DFT results

Calculations on FeIr8 (space group I4/mmm) with DFT (r2SCAN) yield a plasma energy ħω_p of 5.35 eV, a Fermi velocity vF (rms) of 4.12 ×10⁵ m/s, a λ × ρ0 of 8.00 ×10⁻¹⁶ Ω m², a lowest plasma frequency ωp of 5.32 eV, a maximum plasma energy ħω_p of 5.40 eV and a ρ0λ along the best axis of 7.43 ×10⁻¹⁶ Ω m².

With DFT (r2SCAN), we obtain for Ca8Mg2Zn (space group C2/m) a plasma energy ħω_p of 3.02 eV, a Fermi velocity vF (rms) of 3.32 ×10⁵ m/s, a λ × ρ0 of 19.9 ×10⁻¹⁶ Ω m², a lowest plasma frequency ωp of 2.94 eV, a maximum plasma energy ħω_p of 3.18 eV and a ρ0λ along the best axis of 18.6 ×10⁻¹⁶ Ω m².

With DFT (r2SCAN), we obtain for IrTi3Se6 (space group R-3, no. 148) a plasma energy ħω_p of 2.39 eV, a Fermi velocity vF (rms) of 2.72 ×10⁵ m/s, a λ × ρ0 of 24.8 ×10⁻¹⁶ Ω m², a lowest plasma frequency ωp of 2.07 eV, a maximum plasma energy ħω_p of 2.53 eV and a ρ0λ along the best axis of 21.9 ×10⁻¹⁶ Ω m².

With DFT (r2SCAN), we obtain for Sc3InAl2 (space group P4/mmm) a plasma energy ħω_p of 3.12 eV, a Fermi velocity vF (rms) of 3.91 ×10⁵ m/s, a λ × ρ0 of 22.3 ×10⁻¹⁶ Ω m², a lowest plasma frequency ωp of 1.66 eV, a maximum plasma energy ħω_p of 3.64 eV and a ρ0λ along the best axis of 17.0 ×10⁻¹⁶ Ω m².

Calculations on Pd3ZrHf2 (space group Cmmm, no. 65) with DFT (r2SCAN) yield a plasma energy ħω_p of 4.53 eV, a Fermi velocity vF (rms) of 4.05 ×10⁵ m/s, a λ × ρ0 of 10.5 ×10⁻¹⁶ Ω m², a lowest plasma frequency ωp of 3.69 eV, a maximum plasma energy ħω_p of 5.55 eV and a ρ0λ along the best axis of 7.18 ×10⁻¹⁶ Ω m².

With r²SCAN+rVV10, we obtain for Y2CoC (space group Immm) a plasma energy ħω_p of 2.61 eV, a Fermi velocity vF (rms) of 2.97 ×10⁵ m/s, a λ × ρ0 of 23.4 ×10⁻¹⁶ Ω m², a lowest plasma frequency ωp of 1.14 eV, a maximum plasma energy ħω_p of 3.96 eV and a ρ0λ along the best axis of 10.7 ×10⁻¹⁶ Ω m².

Calculations on PdO2 (palladium dioxide) (space group P42/mnm, no. 136) with DFT (r2SCAN) yield a plasma energy ħω_p of 3.04 eV, a Fermi velocity vF (rms) of 2.37 ×10⁵ m/s, a λ × ρ0 of 15.3 ×10⁻¹⁶ Ω m², a lowest plasma frequency ωp of 2.92 eV, a maximum plasma energy ħω_p of 3.27 eV and a ρ0λ along the best axis of 12.8 ×10⁻¹⁶ Ω m².

Calculations on CdPdLi4 (space group Cmcm, no. 63) with DFT (r2SCAN) yield a plasma energy ħω_p of 5.67 eV, a Fermi velocity vF (rms) of 7.39 ×10⁵ m/s, a λ × ρ0 of 12.1 ×10⁻¹⁶ Ω m², a lowest plasma frequency ωp of 5.06 eV, a maximum plasma energy ħω_p of 6.44 eV and a ρ0λ along the best axis of 9.56 ×10⁻¹⁶ Ω m².

With DFT (r2SCAN), we obtain for MoVTa2 (space group Fm-3m, no. 225) a plasma energy ħω_p of 4.98 eV, a Fermi velocity vF (rms) of 4.47 ×10⁵ m/s and a λ × ρ0 of 9.96 ×10⁻¹⁶ Ω m².

Calculations on SrCaIr2 (space group Amm2) with DFT (r2SCAN) yield a plasma energy ħω_p of 3.41 eV, a Fermi velocity vF (rms) of 5.13 ×10⁵ m/s, a λ × ρ0 of 22.0 ×10⁻¹⁶ Ω m², a lowest plasma frequency ωp of 2.81 eV, a maximum plasma energy ħω_p of 4.00 eV and a ρ0λ along the best axis of 16.4 ×10⁻¹⁶ Ω m².

Calculations on AgPt3Ba2Si4 (space group P-4m2, no. 115) with DFT (r2SCAN) yield a plasma energy ħω_p of 4.13 eV, a Fermi velocity vF (rms) of 5.15 ×10⁵ m/s, a λ × ρ0 of 15.7 ×10⁻¹⁶ Ω m², a lowest plasma frequency ωp of 2.75 eV, a maximum plasma energy ħω_p of 4.67 eV and a ρ0λ along the best axis of 12.1 ×10⁻¹⁶ Ω m².

With DFT (r2SCAN), we obtain for Ca2YZn9 (space group R-3m) a plasma energy ħω_p of 4.74 eV, a Fermi velocity vF (rms) of 6.17 ×10⁵ m/s, a λ × ρ0 of 14.5 ×10⁻¹⁶ Ω m², a lowest plasma frequency ωp of 4.50 eV, a maximum plasma energy ħω_p of 4.86 eV and a ρ0λ along the best axis of 14.3 ×10⁻¹⁶ Ω m².